Calculations on a surface Zn atom (bonded to 3 O, and to F of the adsorbate; 1.2 Å below the adsorbate-free surface's top heavy atom) beside reacted HF (split into F (on Zn) and H (on O)) on hydroxylated wurtzite ZnO(0001) (5.6 bridging OH/nm²) (coverage 0.92 per nm²) with PBEsol ΔSCF on r²SCAN+rVV10 geometries (remark: its lab check passed, but had no case like this; the slab has an unscreened polarization field; the slab's own field lowers the top's lines by roughly 0.2 eV against the substrate's; other products may be lower) yield a Zn 2p3/2 core-level shift with respect to the substrate line of 0.15 eV.
Calculations on a surface Zn atom (bonded to 3 O, and to F of the adsorbate; 1.5 Å below the adsorbate-free surface's top heavy atom) beside reacted HF (split into F (on In and Zn) and H (on O)) on bare a-InGaZnO4 (coverage 0.86 per nm²) with r²SCAN ΔSCF on r²SCAN+rVV10 geometries (remark: its lab check passed, but had no case like this; one small patch, and a learned potential made the glass; other products may be lower) yield a Zn 2p3/2 core-level shift with respect to the substrate line of 0.80 eV, an initial-state Zn 2p3/2 chemical shift referenced to the substrate signal of 0.55 eV and a screening component of the substrate-referenced zinc 2p3/2 binding-energy shift of 0.25 eV.